Calculated properties

compound; case; method; result
wurtzite AlN co-doped with Mg (25% of cation sites) and Hf (25% of cation sites); stress-free, Al24Mg12Hf12N48 SQS supercell, one configuration; r2SCAN+rVV10; "effective coordination number of N 3.8; mean bond length of N 1.970 Å"
magnesium and titanium co-doped GaN, hexagonal BN-like polymorph with planarity enforced, 4.17% and 4.17% of cation sites respectively; stress-free, Ga44Mg2Ti2N48 SQS supercell, one configuration; r2SCAN+rVV10; "effective coordination number of N 3.6; mean bond length of N 1.949 Å"
Al0.67Sc0.33N in the flat-layer P6_3/mmc-type hexagonal structure (planarity imposed), 16.7% of cation sites occupied by Ga; stress-free, Al24Sc16Ga8N48 SQS supercell, one configuration; r2SCAN+rVV10; "effective coordination number of N 4.5; mean bond length of N 2.021 Å"
Ga0.75Sc0.25N (wurtzite), Al content 16.7% of cation sites; stress-free, Ga28Sc12Al8N48 SQS supercell, one configuration; r2SCAN+rVV10; "effective coordination number of N 3.9; mean bond length of N 1.967 Å"
magnesium and tantalum co-doped AlN, hexagonal BN-like polymorph with planarity enforced, 25% and 12.5% of cation sites respectively; stress-free, Al30Mg12Ta6N48 SQS supercell, one configuration; r2SCAN+rVV10; "effective coordination number of N 4.6; mean bond length of N 1.995 Å"
Ge-doped wurtzite Al0.67Sc0.33N with Ge on 6.25% of cation sites and charge-compensating vacancies on 2.08% of cation sites; stress-free, Al28Sc16Ge3N48 SQS supercell, one configuration; r2SCAN+rVV10; "effective coordination number of N 3.7; mean bond length of N 1.941 Å"
wurtzite Al0.67Sc0.33N with Y on 16.7% of the cation sites; (0001) film at -1% biaxial strain, one quasi-random Al24Sc16Y8N48 cell; r2SCAN+rVV10; "effective coordination number of N 3.6; mean bond length of N 1.986 Å"
wurtzite AlN co-doped with Li (8.33% of cation sites) and Hf (16.7% of cation sites); stress-free, Al36Hf8Li4N48 SQS supercell, one configuration; r2SCAN+rVV10; "effective coordination number of N 3.8; mean bond length of N 1.924 Å"
cubic (zinc blende) Al0.75Sc0.25N with 4.17% cation substitution by Zn and 4.17% anion substitution by O; stress-free, Al34Sc12Zn2N46O2 SQS supercell, one configuration; r2SCAN+rVV10; "effective coordination number of N 3.9; mean bond length of N 1.934 Å; effective coordination number of O 3.4; mean bond length of O 1.971 Å"
zinc blende Al0.83Sc0.17N with Ga on 50% of the cation sites; stress-free, one quasi-random Ga24Al16Sc8N48 cell; r2SCAN+rVV10; "effective coordination number of N 3.9; mean bond length of N 1.947 Å"
lithium and titanium co-doped AlN, hexagonal BN-like polymorph with planarity enforced, 4.17% and 8.33% of cation sites respectively; stress-free, Al42Ti4Li2N48 SQS supercell, one configuration; r2SCAN+rVV10; "effective coordination number of N 4.7; mean bond length of N 1.953 Å"
Al0.67Sc0.33N (wurtzite), B content 16.7% of cation sites; (0001) film, +1% epitaxial strain, one Al24Sc16B8N48 SQS supercell; r2SCAN+rVV10; "effective coordination number of N 2.7; mean bond length of N 1.765 Å"
rock salt AlN with Mg on 25% of the cation sites and Ti on 25% of the cation sites; stress-free, one quasi-random Al24Mg12Ti12N48 cell; r2SCAN+rVV10; "effective coordination number of N 5.8; mean bond length of N 2.070 Å"
wurtzite GaN co-doped with Sr (12.5% of cation sites) and Ti (12.5% of cation sites); stress-free, Ga36Sr6Ti6N48 SQS supercell, one configuration; r2SCAN+rVV10; "effective coordination number of N 3.5; mean bond length of N 1.957 Å"
wurtzite GaN co-doped with Mg (16.7% of cation sites) and Ge (16.7% of cation sites); stress-free, Ga32Mg8Ge8N48 SQS supercell, one configuration; r2SCAN+rVV10; "effective coordination number of N 3.9; mean bond length of N 1.941 Å"
zinc blende Ga0.75Sc0.25N with La on 16.7% of the cation sites; stress-free, one quasi-random Ga28Sc12La8N48 cell; r2SCAN+rVV10; "effective coordination number of N 3.6; mean bond length of N 2.022 Å"
Li/Nb co-doped zinc-blende GaN (12.5% Li and 12.5% Nb, as fractions of cation sites); stress-free, Ga36Li6Nb6N48 SQS supercell, one configuration; r2SCAN+rVV10; "effective coordination number of N 3.9; mean bond length of N 1.955 Å"
magnesium and titanium co-doped GaN, hexagonal BN-like polymorph with planarity enforced, 8.33% and 8.33% of cation sites respectively; stress-free, Ga40Mg4Ti4N48 SQS supercell, one configuration; r2SCAN+rVV10; "effective coordination number of N 3.8; mean bond length of N 1.966 Å"
Ge-doped wurtzite Al0.75Sc0.25N with Ge on 12.5% of cation sites and charge-compensating vacancies on 4.17% of cation sites; stress-free, Al28Sc12Ge6N48 SQS supercell, one configuration; r2SCAN+rVV10; "effective coordination number of N 3.6; mean bond length of N 1.919 Å"
zinc blende Al0.75Sc0.25N doped with 4.17% B on the cation sites; stress-free, Al34Sc12B2N48 SQS supercell, one configuration; r2SCAN+rVV10; "effective coordination number of N 3.7; mean bond length of N 1.908 Å"
B1-phase GaN with Mg occupying 12.5% and Zr occupying 12.5% of cation sites; stress-free, Ga36Mg6Zr6N48 SQS supercell, one configuration; r2SCAN+rVV10; "effective coordination number of N 5.9; mean bond length of N 2.136 Å"
B1-phase GaN with Mg occupying 25% and Hf occupying 25% of cation sites; stress-free, Ga24Mg12Hf12N48 SQS supercell, one configuration; r2SCAN+rVV10; "effective coordination number of N 5.8; mean bond length of N 2.165 Å"
antipolar orthorhombic (Pbca) HfO2 with V on 3.12% of the cation sites and N on 1.56% of the anion sites; stress-free, one quasi-random Hf31VO63N cell; r2SCAN+rVV10; "effective coordination number of N 1.0; mean bond length of N 1.637 Å"
Al0.67Sc0.33N (wurtzite), B content 8.33% of cation sites; stress-free, Al28Sc16B4N48 SQS supercell, one configuration; r2SCAN+rVV10; "effective coordination number of N 3.1; mean bond length of N 1.843 Å"
rock salt AlN with Mg on 16.7% of the cation sites and V on 8.33% of the cation sites; stress-free, one quasi-random Al36Mg8V4N48 cell; r2SCAN+rVV10; "effective coordination number of N 5.7; mean bond length of N 2.030 Å"
rock salt GaN with Zn on 8.33% of the cation sites and Ti on 8.33% of the cation sites; stress-free, one quasi-random Ga40Zn4Ti4N48 cell; r2SCAN+rVV10; "effective coordination number of N 5.9; mean bond length of N 2.108 Å"
wurtzite-type Al0.67Sc0.33N doped with magnesium on 4.17% of the cation sites and oxygen on 4.17% of the anion sites; stress-free, Al30Sc16Mg2N46O2 SQS supercell, one configuration; r2SCAN+rVV10; "effective coordination number of N 3.8; mean bond length of N 1.947 Å; effective coordination number of O 3.8; mean bond length of O 1.995 Å"
B1-phase GaN with Ca occupying 8.33% and Si occupying 8.33% of cation sites; stress-free, Ga40Ca4Si4N48 SQS supercell, one configuration; r2SCAN+rVV10; "effective coordination number of N 5.3; mean bond length of N 2.081 Å"
layered hexagonal (held flat) AlN with Zn on 8.33% of the cation sites and Ti on 8.33% of the cation sites; stress-free, one quasi-random Al40Zn4Ti4N48 cell; r2SCAN+rVV10; "effective coordination number of N 4.6; mean bond length of N 1.956 Å"
Y-doped rocksalt Ga0.75Sc0.25N with 8.33% of the cation sites substituted; stress-free, Ga32Sc12Y4N48 SQS supercell, one configuration; r2SCAN+rVV10; "effective coordination number of N 5.7; mean bond length of N 2.160 Å"
B1-phase GaN with Zn occupying 25% and Zr occupying 25% of cation sites; stress-free, Ga24Zn12Zr12N48 SQS supercell, one configuration; r2SCAN+rVV10; "effective coordination number of N 5.6; mean bond length of N 2.162 Å"
wurtzite AlN co-doped with Mg (16.7% of cation sites) and Zr (16.7% of cation sites); (0001) film, 0% epitaxial strain, one Al32Mg8Zr8N48 SQS supercell; r2SCAN+rVV10; "effective coordination number of N 3.8; mean bond length of N 1.943 Å"